1. Mg2CdZnO4 (Cm): MACE-MPA-0+D3(BJ) (machine-learned potential) frequency of the lowest Γ-point optical mode (negative values denote imaginary frequencies) 67.34 1/cm
2. Zr$_3$Co$_4$Ge$_4$ (Immm): r2SCAN density of states within about 0.4 eV of the Fermi energy 0.679 states/eV per atom